First-principles data

Formula	Symmetry	System	Theory	Remark	Result
Al4TeSeS2	-	2D sheet	r2SCAN meta-GGA	doubtful	EA 3.8 eV
tetragonal TaTiSr2O6	No. 123	-	revPBE	-	average DOS within approximately ±0.4 eV of the Fermi level 0.207 states/eV per atom
NbC	F-43m	(110) surface, 5.1 Å film	DFT (PBE)	-	average DOS within approximately ±0.2 eV of the Fermi level 0.577 states/eV per atom
monoclinic In6Au3CuCo2	No. 10	-	DFT (PBE)	doubtful	magnetization M 0.1 μ_B/atom